* baddeleyite-type titania: HSE theoretical width of the largest electronic gap close to E_F 3.836 eV, theoretical energy gap between occupied and unoccupied states 3.836 eV [experimental value: TiO2 (phase not stated): band gap 3.2 eV (pure)]
* Sr4Mg3 (Cmmm), Zn substituting for Mg, 1 in 12: r²SCAN substitutional energy 0.3 eV
* Cu2Zn3 (Fdd2), (100) surface, 6.5 Å film: r²SCAN (remark: doubtful: the cells may differ in a second way, such as a distortion that only some of them made, so their differences needn't come from the stated change) WF 4.8 eV
* ordered Sn0.375Ge0.625 (Cm), Sb dopant on a Sn site (SbSn) (site 3 of 3), site fraction 1/12: r²SCAN a 15.79 angstrom, lattice parameter b 4.256 angstrom, cell parameter along the c axis 7.369 angstrom, average of the 4 shortest interatomic distances from the doping site 2.747 angstrom, per-atom volume change ΔV/V_0 0.517 %
* Ta3AsP2 (P-6m2), (11-20) surface, 5.0 Å film: r2SCAN+SOC electronic DOS in a window of about ±0.2 eV centered on the Fermi energy 0.700 states/eV per atom
* LaPd2GaGe (100) (P4/nmm), thickness t = 6.5 Å: HSE WF 3.7 eV
* Rh2Al3 (0001) (P-3m1), thickness t = 10.2 Å: r²SCAN surface energy γ 1.6 J m-2
* Pt5In (C2/m), neutral In-site vacancy (VIn), supercell size: 36 atoms, chemical potential limit: In-rich: HSE (remark: doubtful: it includes the strain energy of another functional's geometry) formation energy 3.4 eV